Simulation summary

amorphous In-Ga-Zn oxide (In:Ga:Zn = 1:2:1), Ga atom (bonded to 4 O; 3.09 Å from the defect) at interstitial H (charge +1; as a hydroxyl; nearest metals Ga at 2.5 Å, Zn at 2.5 Å, Zn at 2.6 Å, In at 2.8 Å and Ga at 3.0 Å) by LAK on r2SCAN geometries (remark: such values missed their lab check; a learned potential made the glass) => ⁷¹Ga C_Q -14.0 MHz
elemental silicon (Fd-3m), Si-site Zn impurity at the 90-degree Shockley partial dislocation, Burgers vector 1/6⟨112⟩, line along ⟨110⟩, glide plane (111), core structure: glide set, with the double-period reconstruction, one defect per 15.4 Å of line by DFT (r2SCAN) (remark: this method missed its lab check) => dislocation binding energy with the Fermi level at the middle of the band gap, positive if attractive, defect charge -1 in the bulk and 0 at the dislocation core 0.80 eV, defect–dislocation binding energy for q = 0, positive for attraction 1.02 eV, defect–dislocation binding energy for q = -1, positive for attraction 0.76 eV, defect–dislocation binding energy for q = -2, positive for attraction 0.60 eV
reaction chain-C6* → CCCCC* + C* on Al/Co-terminated CoAl(110), chain-C6: a chain of bare carbon atoms by r2SCAN+rVV10//rev-vdW-DF2 (remark: not checked against measurements; the slab's lower magnetic state isn't used) => reaction energy with each species adsorbed separately -0.34 eV
gas-phase abstraction Sc(MeCp)3 + OH → Sc(cyclo[C(CH2)CHCHCHCH])(MeCp)2 + H2O by r2SCAN-D4//ωB97X-D3(BJ) (remark: the same calculation in ωB97M-V missed its lab check on activation energies; the saddle lies below the separated products) => ΔH‡(298 K) relative to separated reactants on the doublet surface -203.1 kJ/mol
H-adsorbed cubic TaN(100) (θ = 10.4 H/nm², initially adsorbate-free surface), removal of one surface atom as TaH(g), simulation cell with a 0.77 nm² cross-section parallel to the surface by RPBE//r2SCAN+rVV10 (remark: not checked against measurements; a rebuilt layer, which a real surface needn't reach; an upper bound; r2SCAN+rVV10's magnetism here may be an artefact; the slab may be too thin; the starting surface has a lower form) => minimum removal energy over the sites sampled, any ligands coming from the surface 7.14 eV
θ-Al2O3 (C2/m), interstitial H, net spin 0 μB at charge +1 and 1 μB at charge 0 by HISS + one-dimensional multiphonon theory with HSE06 coupling (remark: one charge is never the lowest (negative U); the carrier changes its orbital on the way; such values missed their lab check badly, and real capture can be far faster) => hole trapping cross-section at 300 K, direct multiphonon mechanism, trap charge 0 before capture 1.4e-17 cm²
complex of Ga(CH3CH)(C2H5)2 with NH3 produced in the gas-phase abstraction reaction between Ga(C2H5)3 and NH2, in the doublet electronic state by ωB97M-V//ωB97X-D3(BJ) (remark: not checked against measurements) => H − H(separated reactants) at 298 K -117.3 kJ/mol
amorphous In-Zn oxide (In:Zn = 5:1), O atom (bonded to 4 In; to 3 In without the defect; 3.19 Å from the defect) at an O vacancy holding two H (charge 0; as two H on metals; the missing O was bonded to 3 In; nearest metals In at 1.8 Å, In at 2.3 Å, In at 2.4 Å, In at 3.1 Å and In at 3.3 Å) by DFT (r2SCAN) (remark: such values missed their lab check; a learned potential made the glass) => ¹⁷O C_Q 2.60 MHz, quadrupolar asymmetry 0.71
the reaction CHCCHCHO* + O* → CHCCHCO* + OH* on Rh(100) by optB88-vdW//rev-vdW-DF2 (remark: the same calculation in rev-vdW-DF2 missed its lab check) => E_act vs. separately adsorbed reactants 1.45 eV
aqueous cleavage of the Si-C bond of SiH-CH2 at a corner of the cage Si4(CH2)6, whose other corners bear H (a cluster model of SiC) by HF, explicit solvation by 3 extra waters, 1 molar etchant, direct channel, not via an adduct by ωB97M-V/C-PCM//B3LYP-D4 (remark: this method missed its lab check) => ΔG‡ at 25 °C (maximum rise in G from the reactants or any prior minimum) 204.2 kJ/mol, per-bond log10 TST rate (rate in s⁻¹) for 1 M etchant at T = 25 °C -23.0
interstitial H in amorphous In-Al oxide (In:Al = 2:1), mean over sites by hybrid DFT (HSE06) (remark: a learned potential made the glass; not checked against measurements; in r2SCAN it would probably ionise first at some sites) => minimum single-hop migration barrier of H among metal sites, q = -1 0.83 eV
hafnium zirconate (P2_1), Co_i defect, alloy with ordered site occupancies by r2SCAN with HSE06 band edges (remark: a lower state may be missing; such peaks were too low in GaN) => emission peak energy for radiative electron capture in charge state +2 1.90 eV
hexagonal lanthanum(III) oxide, Co_La defect, charge +3, spin 5/2, about Cs symmetry, nucleus: La with 7 O at 2.35 to 2.69 Å, 3.97 Å from the atom with the most spin, mean of 2 alike by r2SCAN on HSE06 geometries (remark: a lower, rearranged state exists) => atomic spin population (Voronoi partitioning) 0.005 electrons
amorphous HfO2 with 6.7 OH per nm², C atom (in C12H29N3Ta; bonded to 2 H, N and C; one of 4 alike) of the adsorbed product of the step O-H* + Ta(NtBu)(NEt2)3 → O-Ta(NtBu)(NEt2)2* + HNEt2, coverage 0.84 per nm² by PBEsol ΔSCF on r2SCAN+rVV10 geometries (remark: its lab check passed, but had no case like this; one small patch, and a learned potential made the glass; the product may have lower forms) => C 1s core-level binding energy (CLBE, from the surface's pre-adsorption vacuum level, aligned to one measured peak) 289.96 eV
Pd2Si (P-62m), free-standing 0.96 nm diameter [2-1-10] nanowire, 33 atoms per repeat, as Pd22Si11, 300 K, current along the wire by PBEsol on rescaled r2SCAN geometries (remark: not checked against measurements; partly reconstructed from the ideal cut; very sensitive to the Fermi level) => ballistic electrical conductance for a chemical potential shift of -0.2 eV 1.13 G₀, ballistic electrical conductance for a chemical potential shift of -0.1 eV 2.78 G₀, ballistic electrical conductance for a chemical potential shift of +0.1 eV 1.68 G₀, ballistic electrical conductance for a chemical potential shift of +0.2 eV 2.06 G₀
gaseous Ir(hfac)(CO), name: carbonyl(hexafluoroacetylacetonato)iridium by binary-encounter-Bethe (BEB) theory on G0W0 levels//ωB97X-D3(BJ) (remark: not checked against measurements) => peak total electron-impact ionisation cross-section 27.7 Å², electron energy at the ionization cross section maximum 96 eV
fivefold site on the (100) surface of ScF3, reaction Sc(CH3CN)* + 3 F* → Sc vacancy + ScF3(CH3CN)(g) at a top Sc atom (originally bonded to 5 F), simulation cell with a 1.62 nm² cross-section parallel to the surface by ωB97M-V//r2SCAN+rVV10 (remark: not checked against measurements; includes a rearrangement of the surface; the vacancy's form may be peculiar to r2SCAN+rVV10) => desorption energy of the etching product 5.75 eV
shorted capacitor of tetragonal (P4mm) BaTiO3 (001) on SrO-ended SrRuO3(001) and under TiN(001), 17 cation planes thick, ending in TiO2, cubic perovskite SrRuO3 and rock-salt TiN strained to fit the film, abrupt single-domain model, polarized away from the top interface, reached by spontaneous reversal from the opposite polarity by r2SCAN+rVV10 (remark: not checked against measurements; the top electrode is strained by up to 6.1%; sensitive to spin; carriers spilled into the film in r2SCAN+rVV10, so barriers and fields reflect a pinned band edge, not the interface) => normal component of the electric field within the film (negative if directed against the polarisation) 0.3 MV/cm
low-k OSG hydrolysis in water with H3PO4 assisting (cluster Si(CH3)2F-OSiH3, Si-O bond broken), associative pathway, 3 additional explicit waters, etchant concentration 1 mol/L by r2SCAN-D4/SMD//B3LYP-D4 (remark: this method missed its lab check) => ΔG‡ at 25 °C (maximum rise in G from the reactants or any prior minimum) 81.1 kJ/mol, per-bond log10 TST rate (rate in s⁻¹) for 1 M etchant at T = 25 °C -1.4
amorphous Ga-Zn oxide (Ga:Zn = 2:1), O atom (bonded to 2 Ga and 1 Zn; to 2 Ga without the defect; 2.78 Å from the defect) at an O vacancy holding two H (charge 0; as two H on metals; the missing O was bonded to 2 Ga and 1 Zn; nearest metals Ga at 2.0 Å, Zn at 2.0 Å, Ga at 2.3 Å, Ga at 3.2 Å and Ga at 3.2 Å) by HSE06 on r2SCAN geometries (remark: such values missed their lab check; a learned potential made the glass) => ¹⁷O C_Q 5.60 MHz
hydroxylated (-111) surface of monoclinic ZrO2 with 4.5 bridging OH groups per nm², surface O atom (bonded to 3 Zr, and to W of the adsorbate; 0.8 Å below the adsorbate-free surface's top heavy atom) beside intact adsorbed WF6, 0.75 nm⁻² coverage by HSE06 ΔSCF on r2SCAN+rVV10 geometries (remark: its lab check passed, but had no case like this; a bond of the surface opens) => O 1s core-level binding energy (CLBE, from the surface's pre-adsorption vacuum level, aligned to one measured peak) 535.64 eV, O 1s relative binding energy (substrate line set to zero) 1.00 eV
V_OH defect (one H inside an O vacancy) in a-In-Ga-Zn-O with In:Ga:Zn = 3:2:1, mean over the 3 sites having 3 In and 1 Ga as neighbours by hybrid DFT (HSE06) (remark: a learned potential made the glass; not checked against measurements; in r2SCAN it would probably ionise first at some sites) => minimum barrier for a single hop converting M–H to hydroxyl, q = +1 1.22 eV
adsorbate-free W(110), surface W atom (bonded to 10 W, and to O and C of the adsorbate; level with the adsorbate-free surface's top heavy atom; one of 2 alike) beside reacted COS (split into CO (on W) and S (on W)), 0.88 nm⁻² coverage by RPBE ΔSCF on r2SCAN+rVV10 geometries (remark: its lab check passed, but had no case like this; other products may be lower) => W 4f7/2 core-level binding energy relative to E_F (calibrated against one experimental peak) 31.31 eV, W 4f7/2 relative binding energy (substrate line set to zero) -0.08 eV
ordinary Ge–Ge bond carrying an added F atom near the GeO2/Ge(001) interface, with the GeO2 nitrided, z = 1.1 Å into Ge, with z = 0 at interface 2 by hybrid DFT (HSE06) (remark: one site in one model; shallow levels aren't counted; the passivant doesn't stay bonded at the defect) => most stable defect charge state with the Fermi energy at the top of the germanium valence band 1 e, stable charge state at the Ge CBM -1 e
SiO2(101) (α-cristobalite, 4.9 single silanols/nm²), band of the O-H stretch of OH bonded to Al (one mode per cell) at the reacting site after the step Al-O-H* + HfCl4 → Al-O-HfCl3* + HCl (earlier: AlMe3 monomer binds at O-H and loses Me as CH4, then H2O replaces the grafted group's Me with OH, releasing CH4 (twice)), cell covering 1.6 square nanometres by DFT (PBEsol) (remark: not checked against measurements; the product may have lower forms; rough, from few k-points) => in-plane IR intensity per cell (x + y) 38 km/mol
pristine (100) face of MgO, ordered monolayer of the amine C10H6F17N (R-NH2 → RNH2*, R = 1H,1H,2H,2H-perfluorodecyl) by optB88-vdW on rev-vdW-DF2 geometries (remark: not checked against measurements; a small difference, which magnifies errors) => reaction energy ΔE_r per molecule inserted into the monolayer (from 2.84 to 3.25 molecules/nm², negative if downhill) -0.7 eV, reaction energy ΔE_r per molecule inserted into the monolayer (from 3.25 to 3.79 molecules/nm², negative if downhill) -2.2 eV
acetic acid adsorbed on Ge(111), with one Cl on each top Ge atom, coverage 0.80 per nm², intact by HSE06-D3//r2SCAN+rVV10 (remark: not checked against measurements) => adsorbate binding energy E_b (more negative = stronger binding) -0.23 eV
Ga2O3 in the amorphous phase, Ga atom (bonded to 4 O; 3.31 Å from the defect) at an O vacancy holding one H (charge +1; as H on metal; the missing O was bonded to 3 Ga; nearest metals Ga at 1.7 Å, Ga at 2.1 Å, Ga at 2.3 Å, Ga at 3.3 Å and Ga at 3.3 Å) by DFT (r2SCAN) (remark: such values missed their lab check; a learned potential made the glass) => ⁷¹Ga C_Q -16.6 MHz, quadrupolar asymmetry 0.10
La-doped polar orthorhombic (Pca2_1) Hf0.5Zr0.5O2 with La on 6.25% of cation sites, compensating vacancies on 1.56% and uncompensated vacancies on 3.12% of the O sites, zero external stress, random alloy modelled by one Hf15Zr15La2O61 SQS by r2SCAN+rVV10 => average anion off-centring along the polar direction, relative to the fluorite sites 0.286 Å
amorphous Ga-Zn mixed oxide with a molar Ga-to-Zn ratio of 1:2, Zn atom (bonded to 4 O; 3.72 Å from the defect) at an O vacancy (charge 0; the missing O was bonded to 1 Ga and 2 Zn; nearest metals Zn at 1.3 Å, Ga at 1.6 Å, Zn at 2.2 Å, Zn at 3.4 Å and Ga at 3.4 Å) by DFT (r2SCAN) (remark: such values missed their lab check; a learned potential made the glass) => ⁶⁷Zn quadrupole coupling C_Q (eQV_zz/h) 32.0 MHz, quadrupolar asymmetry 0.61
CHOH adsorbed on Ir(100) by rev-vdW-DF2 (remark: this method missed its lab check) => ΔE_form with CH4, H2O and H2 gases as the energy reference 0.64 eV
amorphous Ga-Zn mixed oxide with a molar Ga-to-Zn ratio of 1:1, O atom (bonded to 2 Ga and 2 Zn; 3.40 Å from the defect) at interstitial H (charge -1; as a hydroxyl; nearest metals Zn at 2.4 Å, Ga at 2.5 Å, Ga at 2.6 Å, Zn at 2.7 Å and Ga at 3.0 Å) by HSE06 on r2SCAN geometries (remark: such values missed their lab check; a learned potential made the glass; metals trap two of the electrons; includes a lasting rearrangement of the glass) => ¹⁷O C_Q 2.22 MHz